Crystal, System, Theory, Remark, Result
bare TiN(100), "surface Ti atom (bonded to 5 N, and to O of the adsorbate; 0.1 Å below the adsorbate-free surface's top heavy atom; one of 3 alike) beside intact adsorbed Si(nPr)(OMe)3, coverage 0.56 per nm²", RPBE ΔSCF on r2SCAN+rVV10 geometries, "its lab check passed, but had no case like this; its calibration, in a metal, may not carry over", Ti 2p3/2 core-level binding energy relative to EF (calibrated against one experimental peak) 454.89 eV
clean anatase TiO2(101), "surface Ti atom (bonded to 5 O, and to Cl of the adsorbate; 0.8 Å below the adsorbate-free surface's top heavy atom) beside reacted SiH2Cl2 (split into ClH2Si (on O and Ti) and Cl (on Ti)), 0.86 nm⁻² coverage", r2SCAN ΔSCF on r2SCAN+rVV10 geometries, "its lab check passed, but had no case like this; its calibration, in a metal, may not carry over; other products may be lower; less sure for a transition metal in a compound", "EB(Ti 2p3/2) (adsorbate-free surface E_vac = 0, calibrated to one experimental line) 463.29 eV"